First-principles data

crystal; system; theory; remark; oxygen K-edge photoabsorption cross section at peak 1 of 3 [Mb]; peak absorption cross section at the oxygen K edge (2nd peak out of 3) [Mb]; O K-edge NEXAFS cross section at the 3rd of 3 maxima [Mb]
amorphous phase of In-Ga-Zn-O with 2:1:2 cation stoichiometry; O atom (neighbours Zn at 1.92 Å (which has 4 O), Zn at 2.01 Å (5 O), In at 2.06 Å (4 O), Zn at 2.07 Å (5 O)), defect-free, quenched sample 1, 1 eV broadening, energy scale calibrated to ZnO's measured peak; r2SCAN with half a core hole; "not checked against measurements; a learned potential made the glass"; 1.40; 0.47; 0.46